DFT results

Within DFT (PBEsol), GeHfSiTi [#51] (remark: doubtful: it includes the strain energy of another functional's geometry) is found to have an energy of formation of -0.5 eV per atom.